Simulation summary

B2O5Pb2 in No. 1 by DFT (r2SCAN) → electronic part of the relative permittivity at the r²SCAN level 4.27
K2TeS2 in Cmc21 by DFT (r2SCAN) → electronic part of the relative permittivity at the r²SCAN level 5.71
STeZn2 in No. 160 by DFT (r2SCAN) → electronic part of the relative permittivity at the r²SCAN level 6.78
AlGeSe in R-3m by DFT (r2SCAN) → electronic part of the relative permittivity at the r²SCAN level 7.56